LDA on r²SCAN+rVV10 geometries predicts that a free-standing HfO2 slab (parent phase: monoclinic P21/c, orientation: (-111), cation layers: 6) (clean film with 2 Nd on the Hf sublattice and 1 O vacancy per cell (A = 44 Å²), Nd in the second-outermost cation layer) (remark: not checked against measurements; includes a move of the O vacancy to the surface) has a solution energy (taking up hexagonal Nd2O3 and giving off monoclinic HfO2) of 0.306 eV per Nd and a change on doping in the vacuum-level step (face near the dopants minus far face) of -0.12 eV.